Al2NbMo [#123], at the lattice parameters of TiNbAl2 / DFT (PBEsol) / average DOS within approximately ±0.2 eV of the Fermi level: 0.725 states/eV per atom / free-carrier plasma energy averaged over all directions: 6.543 eV / in-plane Drude plasma frequency: 6.704 eV / ħω_p,c: 6.209 eV / directionally averaged resistivity–mean free path product: 7.783 10⁻¹⁶ Ω m² / resistivity–mean free path product in the basal plane: 7.105 10⁻¹⁶ Ω m²
TaW4Nb [Cmm2] / PBEsol+SOC / average DOS within approximately ±0.2 eV of the Fermi level: 0.494 states/eV per atom